Computed values

| formula | space group | case | functional | remark | result |
|---|---|---|---|---|---|
| the reaction AlH(CH3)2Br* → AlH(CH3)2* + Br* on Al-terminated Al3Ta(110) | - | - | rev-vdW-DF2 | this method puts whole depositions too far uphill | Δ$_{r}$E for separately adsorbed species -0.27 eV |
| hafnium dodecaboride | No. 225 | crystal structure from r2SCAN | r²SCAN + SOC + Boltzmann transport with a constant mean free path | not checked against measurements | three-axis average of the transverse orbital MR at a field-mean free path product of 100 T nm 0.25 %; three-axis average of the transverse orbital MR at a field-mean free path product of 1000 T nm 12 %; orbital contribution to the longitudinal magnetoresistance at Bλ = 100 T nm, averaged over x, y and z 0.12 %; orbital contribution to the longitudinal magnetoresistance at Bλ = 1000 T nm, averaged over x, y and z 5.2 % |
| interstitial S at the (10 -6 -4 1)/(8 -6 -2 -9) asymmetric grain boundary (70°) of hcp Ru | - | stability rank 1 (of 76 sites, from the most stable down) by ML interatomic potential, 0.99 solute atoms per nm² of area | r²SCAN + Landauer transport | this method missed its lab check on pure metals' clean boundaries | additional specific resistance due to the solute 0.032 fΩ m²; RA product 0.792 fΩ m²; mean probability of electron backscattering into the (10 -6 -4 1) grain for incidence from that grain 52.7 %; mean probability of electron backscattering into the (8 -6 -2 -9) grain for incidence from that grain 58.4 %; Landauer–Büttiker conductance per unit area 0.7015 ×10¹⁵ S/m² |
| (101) surface of α-cristobalite SiO$_{2}$ with 4.9 NH$_{2}$ groups per nm² | - | band of the rock of NH2 bonded to Si (mixed with the Si-N stretch of NH2 bonded to Si; motion of the slab's own bonds; 8 modes per cell) at the reacting site before the step N-H* + HfCl4 → N-HfCl3* + HCl, computational cell 1.6 nm² in area | r²SCAN+rVV10 | such values missed their lab check in r2SCAN+rVV10; one of several forms of this termination | harmonic wavenumber of the lowest mode in the band 874 cm-1; highest harmonic frequency in the band 920 cm-1; ω$_{harm}$ for an E-field along the surface normal 900 cm-1; band position (harmonic, electric vector parallel to the surface) 910 cm-1 |
| the gas-phase reaction MoOCl3 + SiH4 → Mo(O)HCl2 + SiH3Cl | - | - | transition-state theory on CCSD(T)//PBE0-D3(BJ) | not checked against measurements | log10(k′/s⁻¹), with k′ the pseudo-first-order rate constant at 100 Pa co-reactant and 200 °C -3.7; log10(k′/s⁻¹), with k′ the pseudo-first-order rate constant at 100 Pa co-reactant and 300 °C -2.6; log10(k′/s⁻¹), with k′ the pseudo-first-order rate constant at 100 Pa co-reactant and 400 °C -1.9 |
| gas-phase reaction GeH2(SMe2) → GeH2 + Me2S | - | - | a collision-limit estimate on r²SCAN-D4//PBE0-D3(BJ) | not checked against measurements | log₁₀ of the upper-bound high-pressure-limit rate coefficient in s⁻¹ at 200 °C 4.4; log₁₀ of the upper-bound high-pressure-limit rate coefficient in s⁻¹ at 300 °C 6.6; log₁₀ of the upper-bound high-pressure-limit rate coefficient in s⁻¹ at 400 °C 8.1 |
| elementary step CH$_{3}$N* → CH$_{3}$* + N* at the Co/Si-terminated (100) surface of CoSi | - | - | rev-vdW-DF2 | this method missed its lab check | E$_{TS}$ − E$_{IS}$, with the adsorbed reactant as initial state 1.57 eV |
| the gas-phase dissociative ionization e⁻ + GeI3 → GeI2⁺ + I + 2 e⁻ | - | - | B2GP-PLYP-D3(BJ)//ωB97X-D3(BJ) | not checked against measurements | thermochemical reaction threshold ΔE(0 K) 9.98 eV |
| Si(100)-2×1:H, with a single H on every dimer atom | - | reaction Si-H* + Hf(NEtMe)4 → Si-NEtMe* + HfH(NEtMe)3 (Hf(NEtMe)4 = tetrakis(ethylmethylamido)hafnium), 1.18 nm² of surface per supercell | r²SCAN+rVV10 | not checked against measurements | reaction energy from the separated reactants to the adsorbed products -0.44 eV; reaction energy from the separated reactants to the separated products 0.40 eV; byproduct desorption energy, E$_{des}$ 0.84 eV |
| an isolated pair of neutral Ni and Te atoms | - | lowest electronic state found, head-on collision, by centre-of-mass energy | scalar-relativistic MP2 | not checked against measurements; less sure, as one determinant describes the pair poorly | closest-approach distance at 1 eV 1.790 Å; closest-approach distance at 3 eV 1.698 Å |
| InGaZnO$_{4}$ in the amorphous state | - | O atom (bonded to 1 In, 1 Ga and 2 Zn; 2.95 Å from the defect) at an O vacancy (charge +2; the missing O was bonded to 2 In and 1 Zn; nearest metals Zn at 2.1 Å, In at 2.2 Å, In at 2.4 Å, Ga at 3.1 Å and Ga at 3.4 Å) | r²SCAN | not checked against measurements; a learned potential made the glass; without the cell's charged background, about 0.2 eV higher per unit of positive charge; with the core hole its sign may differ | initial-state O 1s binding energy relative to the average for oxygen in the defect-free film 0.14 eV; initial-state O 1s core-level shift (CLS) from the same atom's binding energy in the pristine structure 0.14 eV |
| HCl/GaN(10-10) with Ga–F capping on every top Ga and N–H capping on every top N | - | coverage 1.01 per nm², reacted: split into Cl (on Ga) and HF (with F from the surface, unbound), 1 Cl-H bond opened | RPBE-D3//r²SCAN+rVV10 | not checked against measurements; other products may be lower | energy of reactive adsorption from the gas phase, negative for exothermic adsorption -0.76 eV |
| elementary step cyclo[CH(SiI$_{2}$)CHCHCHCH]* → C5H5* + SiI$_{2}$* on TiSi(210) (Si termination, cell axes b < c < a) | - | - | rev-vdW-DF2 | this method missed its lab check; close to its periodic image, so may depend on the cell's size; the saddle is mainly another motion than the bond's breaking; further bonds break past the saddle | E$_{TS}$ − E$_{IS}$, with the adsorbed reactant as initial state 0.19 eV |
| clean (10-10)-oriented AlN surface | - | Si atom (in C3H9Si; bonded to 3 C, and to N of the surface) of reacted SiMe4 (split into C3H9Si (on Al and N) and CH3 (on Al)), adsorbed at an areal density of 1.08/nm² | HSE06 ΔSCF on r²SCAN+rVV10 geometries | its lab check passed, but had no case like this; other products may be lower | Si 2p3/2 XPS binding energy referred to the vacuum level of the surface before adsorption and calibrated to a single measured peak 105.84 eV |
| Hf$_{0.5}$Zr$_{0.5}$O$_{2}$, tetragonal, S.G. P42/nmc, cation sites 3.12% Lu and 3.12% Ta | - | fully relaxed, single Hf$_{15}$Zr$_{15}$LuTaO$_{64}$ SQS | r²SCAN+rVV10 | not checked against measurements | mean high-frequency relative permittivity 4.93 |
| 2nd intermediate of Si-O scission in SiO$_{2}$ wet etching (etchant HF, water solvent, cluster model Si(OSiH$_{3}$)$_{3}$-OH) | - | 3 further explicit waters, etchant at 1 mol/L, associative path; at this point: adduct | ωB97M-V/SMD//B3LYP-D4 | - | Si–O(leaving group) Wiberg bond index 0.41; central Si atomic charge (IAO) 1.91 e; IAO partial charge of the leaving oxygen atom -0.71 e; bond order (Wiberg) of the new Si–F linkage 0.48 |
| AlCl3 adsorbed on hydroxylated monoclinic ZrO2(-111), with 4.5 bridging OH per nm² | - | coverage 0.75 per nm², intact | r²SCAN+rVV10 | a bond of the surface opens | energy cost of deforming the surface to its adsorbed geometry 1.62 eV; E$_{def}$(adsorbate) 2.13 eV; interaction energy between the deformed adsorbate and the deformed surface -7.46 eV; ΔE$_{c}$,nl on adsorption (nonlocal dispersion term) -0.41 eV; change in vibrational zero-point energy (ZPE) due to adsorption 0.04 eV; largest harmonic wavenumber of the adsorbed species 656 cm-1 |
| gaseous TiCl3(NHtBu) | - | name: (tert-butylamido)trichlorotitanium | ωB97M-V//ωB97X-D3(BJ) | not checked against measurements | vertical IP 9.57 eV; electron affinity at the fixed neutral geometry 1.83 eV; adiabatic electron affinity 2.40 eV; VDE (anion) 2.82 eV |
| Ge(001)-(2×1), bare except at the reaction site | - | reaction Cl* + H* → HCl(g) (recombinative desorption) at the two atoms of one dimer (Ge-Cl and Si-H), slab model with a 2.56 nm² lateral cell | r²SCAN+rVV10 | the saddle may be that of another motion | zero-point energy correction to the activation energy -0.04 eV |
| gas-phase dissociation In(C5Me5)Me⁺ → In(C5Me5) + CH3⁺ | - | - | ωB97M-V//ωB97X-D3(BJ) | not checked against measurements | D(0 K) 4.70 eV |
| the gas-phase dissociative ionization e⁻ + SnMe3(NSi2H6) → SnMe2(NSi2H6) + CH3⁺ + 2 e⁻ | - | - | ωB97M-V//ωB97X-D3(BJ) | not checked against measurements | thermochemical reaction threshold ΔE(0 K) 12.71 eV |
| beta-Si3N4 | P63/m | interstitial Fe, net spin 2 μB at charge -2 and 1 μB at charge -3 | HISS | the same atoms are lower as another defect; may be a broken-symmetry spin state; the carrier changes its orbital on the way; such barriers missed their lab check, and real ones can be far lower | ΔE$_{b}$ for electron capture, q = -2 (classical, from potential energy curves along the configuration coordinate) 0.13 eV; Marcus activation energy for electron capture by the defect in charge state -2 0.11 eV |
| ZrCl$_{4}$ adsorbed on the bare (110) facet of W | - | molecular adsorbate, areal density 0.88 nm⁻² | rev-vdW-DF2 | the same calculation in r2SCAN+rVV10 missed its lab check; partly dissociated, with a bond stretched by over 18% | adsorption energy (negative if bound) -3.08 eV |
| amorphous ternary oxide containing indium and gallium in a mole ratio of 1 to 5 | - | Ga atom (bonded to 4 O; to 5 O without the defect; 3.27 Å from the defect) at an O vacancy (charge +2; the missing O was bonded to 1 In and 3 Ga; nearest metals In at 2.0 Å, Ga at 2.2 Å, Ga at 2.4 Å, Ga at 2.8 Å and Ga at 3.3 Å) | r²SCAN | such values missed their lab check; a learned potential made the glass; includes a lasting rearrangement of the glass | ⁷¹Ga QCC (C_Q) -21.4 MHz; quadrupolar asymmetry parameter η$_{Q}$ 0.76 |